| compound | case | method | remark | result |
|---|---|---|---|---|
| gaseous HfCl4(OMe2) | name: tetrachloro(dimethyl ether)hafnium | B2GP-PLYP-D3(BJ)//ωB97X-D3(BJ) | not checked against measurements | vertical ionization energy 10.92 eV; adiabatic ionization energy 9.78 eV; vertical electron affinity 0.17 eV; adiabatic electron affinity 0.60 eV; anion vertical detachment energy 1.39 eV |
| gaseous GaH3 | name: gallium trihydride | r2SCAN-D4//ωB97X-D3(BJ) | this method's mean absolute error is over its lab check's limit | vertical ionization energy 11.03 eV |
| gaseous ZrMeCl | name: chloro(methyl)zirconium | B2GP-PLYP-D3(BJ)//ωB97X-D3(BJ) | not checked against measurements; a ground state's spin is unsure; not a one-electron transition, so may not be a spectrum's first strong band | vertical ionization energy 6.88 eV |
| gaseous Si(O)H2 | name: dihydridooxosilicon | r2SCAN-D4//ωB97X-D3(BJ) | this method's mean absolute error is over its lab check's limit | vertical ionization energy 10.70 eV |
| gaseous ZrCpBr3 | name: tribromo(cyclopentadienyl)zirconium | PBE0-D3(BJ)//ωB97X-D3(BJ) | not checked against measurements | vertical ionization energy 9.24 eV; adiabatic ionization energy 9.02 eV; vertical electron affinity 0.90 eV; adiabatic electron affinity 1.35 eV; anion vertical detachment energy 1.62 eV |
| gaseous VO(OMe)2 | name: dimethoxooxovanadium | ωB97M-V//ωB97X-D3(BJ) | not checked against measurements; unsure, as CCSD(T) disagrees | vertical ionization energy 8.61 eV; adiabatic ionization energy 8.27 eV |
| gaseous AlMe2F | name: fluorodimethylaluminium | ωB97M-V//ωB97X-D3(BJ) | - | vertical ionization energy 10.28 eV; adiabatic ionization energy 9.62 eV |
| gaseous InO | name: indium monoxide | CCSD(T)//ωB97X-D3(BJ) | not checked against measurements | vertical ionization energy 9.13 eV; adiabatic ionization energy (the cation is in loosely held pieces) 8.85 eV; vertical electron affinity 2.24 eV; adiabatic electron affinity 2.41 eV; anion vertical detachment energy 2.39 eV |
| gaseous Ir(N2) | name: (dinitrogen)iridium | B2GP-PLYP-D3(BJ)//ωB97X-D3(BJ) | not checked against measurements | vertical ionization energy 8.40 eV; adiabatic ionization energy 8.38 eV; vertical electron affinity 1.15 eV |
| gaseous TiMe4 | name: tetramethyltitanium | B2GP-PLYP-D3(BJ)//ωB97X-D3(BJ) | not checked against measurements; an electronic state is unsure | vertical ionization energy 9.46 eV |
| gaseous SiH2(NEtMe) | name: (ethylmethylamido)dihydridosilicon | r2SCAN-D4//ωB97X-D3(BJ) | not checked against measurements | vertical ionization energy 6.98 eV; adiabatic ionization energy 6.33 eV; vertical electron affinity 0.23 eV; adiabatic electron affinity 0.97 eV; anion vertical detachment energy 1.76 eV |
| gaseous GeH2(NHMe2) | name: (dimethylamine)dihydridogermanium | CCSD(T)//ωB97X-D3(BJ) | not checked against measurements | vertical ionization energy 7.76 eV; adiabatic ionization energy 7.09 eV; adiabatic electron affinity (the anion is in loosely held pieces) 0.18 eV; anion vertical detachment energy (the anion is in loosely held pieces) 1.36 eV |
| gaseous Sn(SiCl3)Cl3 | name: trichloro(trichlorosilyl)tin | r2SCAN-D4//ωB97X-D3(BJ) | not checked against measurements | vertical ionization energy 10.08 eV; adiabatic ionization energy 9.59 eV; vertical electron affinity 0.98 eV; adiabatic electron affinity 2.48 eV; anion vertical detachment energy 3.57 eV |
| gaseous GeF2Cl2 | name: dichlorodifluorogermane | r2SCAN-D4//ωB97X-D3(BJ) | this method's mean absolute error is over its lab check's limit | vertical ionization energy 12.15 eV |
| gaseous NHBr2 | name: dibromoamine | r2SCAN-D4//ωB97X-D3(BJ) | this method's mean absolute error is over its lab check's limit | vertical ionization energy 9.54 eV |
| gaseous CClBr2 | name: dibromochloromethyl radical | B2GP-PLYP-D3(BJ)//ωB97X-D3(BJ) | not checked against measurements | vertical ionization energy 8.17 eV; vertical electron affinity 0.89 eV; adiabatic electron affinity 2.16 eV; anion vertical detachment energy 3.17 eV |
| gaseous CuCp(PF3) | name: (cyclopentadienyl)(trifluorophosphine)copper | ωB97M-V//ωB97X-D3(BJ) | not checked against measurements | vertical ionization energy 8.13 eV; adiabatic ionization energy 7.81 eV; adiabatic electron affinity 0.24 eV; anion vertical detachment energy 2.99 eV |
| gaseous GeOI | name: iodooxogermanium | r2SCAN-D4//ωB97X-D3(BJ) | not checked against measurements | vertical ionization energy 9.62 eV; adiabatic ionization energy (the cation is rearranged) 8.45 eV; adiabatic electron affinity 3.37 eV |
| gaseous Pt(C2H4)(CO)2 | name: dicarbonyl(ethylene)platinum | r2SCAN-D4//ωB97X-D3(BJ) | not checked against measurements | vertical ionization energy 9.24 eV; adiabatic ionization energy 8.52 eV; vertical electron affinity 0.41 eV; adiabatic electron affinity 0.63 eV; anion vertical detachment energy 0.60 eV |
| gaseous SiBr2I | name: dibromoiodosilyl radical | r2SCAN-D4//ωB97X-D3(BJ) | not checked against measurements | vertical ionization energy 8.44 eV; vertical electron affinity 2.02 eV; adiabatic electron affinity 2.96 eV; anion vertical detachment energy 3.53 eV |
| gaseous BH3(PMe3) | name: trihydrido(trimethylphosphine)boron | CCSD(T)//ωB97X-D3(BJ) | not checked against measurements | vertical ionization energy 10.08 eV; adiabatic ionization energy 8.78 eV |
| gaseous RuF2 | name: ruthenium difluoride | r2SCAN-D4//ωB97X-D3(BJ) | not checked against measurements | vertical ionization energy 10.35 eV; adiabatic ionization energy 10.21 eV; vertical electron affinity 1.82 eV; adiabatic electron affinity 1.88 eV; anion vertical detachment energy 2.00 eV |
| gaseous tBuBr | name: tert-butyl bromide | CCSD(T)//ωB97X-D3(BJ) | - | vertical ionization energy 9.99 eV |
| gaseous SiH(NHMe) | name: hydrido(methylamido)silicon | ωB97M-V//ωB97X-D3(BJ) | not checked against measurements | vertical ionization energy 8.68 eV; adiabatic ionization energy 8.28 eV |
| gaseous TiCl3(NHMe) | name: trichloro(methylamido)titanium | PBE0-D3(BJ)//ωB97X-D3(BJ) | not checked against measurements | vertical ionization energy 9.67 eV; vertical electron affinity 1.60 eV; adiabatic electron affinity 2.13 eV; anion vertical detachment energy 2.53 eV |
| gaseous BiBr3 | name: bismuth tribromide | B2GP-PLYP-D3(BJ)//ωB97X-D3(BJ) | not checked against measurements | vertical ionization energy 9.96 eV; adiabatic ionization energy 9.67 eV; vertical electron affinity 1.53 eV; adiabatic electron affinity 2.42 eV; anion vertical detachment energy 3.73 eV |
| gaseous Ru(dmbd) | name: (2,3-dimethylbutadiene)ruthenium | PBE0-D3(BJ)//ωB97X-D3(BJ) | not checked against measurements | vertical ionization energy 6.10 eV; adiabatic ionization energy 5.99 eV; vertical electron affinity 0.34 eV; adiabatic electron affinity 0.38 eV; anion vertical detachment energy 0.36 eV |
| gaseous WCp(CO)(NO) | name: carbonyl(cyclopentadienyl)(nitrosyl)tungsten | r2SCAN-D4//ωB97X-D3(BJ) | not checked against measurements; the double hybrid and the other functionals disagree; a ground state's spin is unsure | vertical ionization energy 7.18 eV; adiabatic ionization energy 7.10 eV |
| gaseous GaMe2(NCO) | name: (isocyanato)dimethylgallium | ωB97M-V//ωB97X-D3(BJ) | not checked against measurements | vertical ionization energy 9.96 eV; adiabatic ionization energy 9.40 eV; adiabatic electron affinity 0.51 eV; anion vertical detachment energy 1.54 eV |
| gaseous 2-C4F8 | name: (E)-octafluoro-2-butene | ωB97M-V//ωB97X-D3(BJ) | - | vertical ionization energy 11.37 eV; adiabatic ionization energy 10.70 eV |
| gaseous VF | name: vanadium monofluoride | r2SCAN-D4//ωB97X-D3(BJ) | not checked against measurements | vertical ionization energy 7.67 eV; adiabatic ionization energy 7.61 eV; vertical electron affinity 0.67 eV; adiabatic electron affinity 0.68 eV; anion vertical detachment energy 0.72 eV |
| gaseous CoI(CO)2 | name: dicarbonyliodocobalt | r2SCAN-D4//ωB97X-D3(BJ) | not checked against measurements; lacks the spin-orbit correction | vertical ionization energy 8.74 eV |